Simulation summary

Q: What does GGA-PBEsol give for Zn4S3O (P-43m) (remark: doubtful: it includes the strain energy of another functional's geometry)?
A: The energy of mixing from ZnO and ZnS in the F-43m structure is 70.03 meV/atom.